Calculated properties

V14N15 [R-3m] was studied in DFT (r2SCAN), where its formation energy per atom equals -1.25 eV atom⁻¹.
Within DFT (r2SCAN), tristrontium tetraphosphate [P-1] is found to have a formation energy per atom of -2.89 eV atom⁻¹.
Within r2SCAN+rVV10, tellurium(IV) oxide [P4₂/mbc] is found to have a formation energy per atom of -1.09 eV atom⁻¹. In experiments on TeO2 (P41212), the formation enthalpy is -322.6 kJ/mol (298 K).
Ho₂CrO₆ [C2/c] was studied in DFT (r2SCAN), where its formation energy per atom equals -3.04 eV atom⁻¹.
Ti₇CdB₁₂Sb [P3m1] was studied in DFT (r2SCAN), where its formation energy per atom equals -0.96 eV atom⁻¹.
Within r2SCAN+rVV10, Cs₆Li₆Sc₄₇In₃₇Te₉₆ [P-3m1] (no spin) is found to have a formation energy per atom of -1.06 eV atom⁻¹.
Within r2SCAN+rVV10, SnTaS₃ [P-1] is found to have a formation energy per atom of -0.92 eV atom⁻¹.
CsCe₁₂O₂₄ [P2/m] was studied in r2SCAN+U, where its formation energy per atom equals -3.65 eV atom⁻¹.
Within r2SCAN+rVV10, ordered Na₀.₅Li₀.₅NbTe₂ [C2/m] is found to have a formation energy per atom of -0.75 eV atom⁻¹.
Within DFT (r2SCAN), La3Se2F2 [R-3m] is found to have a formation energy per atom of -2.92 eV atom⁻¹.
Within r2SCAN+U+rVV10, Pb₂Mn₅O₁₂ [C2/m] is found to have a formation energy per atom of -1.76 eV atom⁻¹.
Within r2SCANh, In₂MoO₆ [P4₂/mnm] is found to have a formation energy per atom of -1.88 eV atom⁻¹.
Within DFT (r2SCAN), ordered Mg₁.₇₅Cd₀.₇₅Zn₀.₅As₂ [Pmm2] is found to have a formation energy per atom of -0.53 eV atom⁻¹.
Ti7N6 [R-3] was studied in DFT (r2SCAN), where its formation energy per atom equals -1.86 eV atom⁻¹.
BaLa15Ni8O32 [P1] was studied in r2SCAN+U, where its formation energy per atom equals -2.99 eV atom⁻¹.
TlSr₅Zn₁₂O₁₈ [Pm] was studied in hybrid DFT (HSE06), where its formation energy per atom equals -1.75 eV atom⁻¹.
Fe15O16 [P-1] was studied in r2SCAN+U+rVV10, where its formation energy per atom equals -1.47 eV atom⁻¹.
La₆(OH)₂As₅ [R-3m] was studied in r2SCAN+D4, where its formation energy per atom equals -1.83 eV atom⁻¹.
Within DFT (r2SCAN), Sc₃Ta₂TlB₈Bi [P3m1] is found to have a formation energy per atom of -0.74 eV atom⁻¹.
Within DFT (r2SCAN), KPt₆₃ [Fm-3m] is found to have a formation energy per atom of 0.04 eV atom⁻¹.
Within DFT (r2SCAN), WNiBe [Imma] is found to have a formation energy per atom of -0.23 eV atom⁻¹.
Within DFT (r2SCAN), CaIr₂SiAs [P4/nmm] is found to have a formation energy per atom of -0.82 eV atom⁻¹.
2H-BaNiO3 [P63/mmc] was studied in r2SCAN+U, where its formation energy per atom equals -1.88 eV atom⁻¹.
Within DFT (r2SCAN), RbLa2Ti2TaO10 [P21/c] is found to have a formation energy per atom of -3.37 eV atom⁻¹.